| Formula | Symmetry | Case | Method | Remark | Result |
|---|---|---|---|---|---|
| an O vacancy in a stack of monoclinic ZrO2(010) between TiN(001) electrodes with 5.5 more O per nm² | - | 4.6 Å from the electrode's outer plane at interface 1, in the monoclinic ZrO2, at a site bonded to 3 Zr, 9.2×10¹³ per cm² | DFT-HSE06 | one site in one model | stable charge state for EF at the electrode Fermi level 2 e; Bader electrons gained by the electrode from the defect 0.98; shortest Zr-Zr distance across the vacancy 3.60 Å |
| the reaction Si3H8* → SiH3SiH2SiH2* + H* on Si-terminated C49-TiSi2(021) (axes a < c < b) | - | - | harmonic transition-state theory on RPBE//rev-vdW-DF2 | the barrier may be too low, as DFT didn't follow the whole path | log10 of the reverse rate constant in s⁻¹ at 300 °C, per site at unit coverages 5.8; log₁₀ of the surface reaction probability per collision from the gas phase at 300 °C -9.1 |
| pair of neutral Fe and Kr atoms in vacuum | - | lowest electronic state found, classical scattering by the repulsive part of the potential, Fe striking Kr at rest, by laboratory energy | scalar-relativistic r2SCAN | not checked against measurements | stopping cross section due to elastic nuclear collisions at 167 eV 307 eV Å²; stopping cross section due to elastic nuclear collisions at 500 eV 571 eV Å²; stopping cross section due to elastic nuclear collisions at 1666 eV 1030 eV Å²; stopping cross section due to elastic nuclear collisions at 4999 eV 1560 eV Å² |
| one titanium atom incorporated on the aluminum sublattice of IrAl at 2.2 Å below the Al/Ir-terminated (110) face | - | - | rev-vdW-DF2 | - | perpendicular height of titanium measured from the outermost atoms of the clean surface -2.15 Å; off-centre displacement of the titanium atom 0.09 Å; nearest-neighbor Ti–Ir distance 2.49 Å; nearest-neighbor Ti–Al distance 2.98 Å; QTAIM charge of Ti 1.46 e; maximal displacement magnitude among host atoms 0.07 Å |
| wz-GaN with Sc on 41.7% of all cation sites, added plane by plane to adjacent (0001) layers | - | stress-free, Ga28Sc20N48 cell | r2SCAN+rVV10 | - | mean Z*⊥(Sc), perpendicular to c 3.14 e; mean Z*33 of Sc (3 ∥ c) 3.11 e; mean Z*⊥(Ga), perpendicular to c 2.73 e; mean Z*33 of Ga (3 ∥ c) 2.86 e; mean Z*⊥(N), perpendicular to c -2.90 e; mean Z*33 of N (3 ∥ c) -2.96 e |
| free-standing wurtzite (P6_3mc) ZnO(0001) slab with 6 cation layers | - | 2×2 cell, with 2 × (NH2⁻ added on the positive face and H⁺ added on the negative face) per 36 Å² cell | one-shot HSE06 on r2SCAN+rVV10 orbitals and geometries | this method missed its lab check; sensitive to the arrangement of H; the k-mesh can miss a band edge | E_vac − E_VBM(bulk) at the positive polar surface 5.71 eV; IE from the bulk valence band edge (P⁻ face) 5.91 eV |
| CHC adlayer on Si-terminated CoSi2(111) | - | 1.12 nm² cell | rev-vdW-DF2 | the surface itself rearranges; at best metastable in rev-vdW-DF2; may be far too high, as forms that rebuild the surface were set aside | work function at an adsorbate density of 13.5 nm⁻² 3.34 eV; adsorbate Bader charge, averaged over the adlayer, at 13.5 adsorbates/nm² -1.36 e |
| SF6 on a-Si3N4 with 4.3 NH2 and 4.3 NH per nm² | - | coverage 0.86 per nm², intact | r2SCAN+rVV10 | one small patch, and a learned potential made the glass; the surface is metastable, as it has a lower form | sum of the net atomic Bader charges over the adsorbate -0.03 e; vacuum level shift ΔE_vac due to adsorption 0.05 eV |
| gas-phase dissociative ionization e⁻ + GaCl3(py) → GaCl2(py)⁺ + Cl + 2 e⁻ | - | py: pyridine | B2GP-PLYP-D3(BJ)//ωB97X-D3(BJ) | not checked against measurements | thermodynamic energy threshold E_thr at 0 K 10.49 eV |
| quartz (SiO2) | P3_221 | Cr incorporated on the Si sublattice (CrSi), charge -2, spin 2, about C2 symmetry, nucleus: Cr with 4 O at 1.97 to 1.98 Å, part of the defect and with the most spin | DD-PBE0 on HSE06 geometries | transition-metal guests' couplings missed their lab check; the orbital term is left out, and may be large | A_iso(⁵³Cr) 25.0 MHz; ⁵³Cr dipolar hyperfine coupling A_dip (A∥ = A_iso + 2A_dip) -5.21 MHz |
| zinc-blende GaAs | F-43m | Bi on Ga's site, neutral | DFT-r2SCAN | - | distance of the bismuth atom from its nominal lattice position 0.00 Å |
| vacant O site near the boundary between non-crystalline Al2O3 and non-crystalline InGa3Zn2O8 | - | 2.6 Å into the amorphous InGa3Zn2O8 from interface 1, at a site bonded to 1 Ga + 2 Zn | DFT-HSE06 | one site in one model | total spin magnetization in charge state 0 0.00 Bohr magnetons; smallest Ga-Zn spacing across the vacancy for defect charge 0 2.54 Å |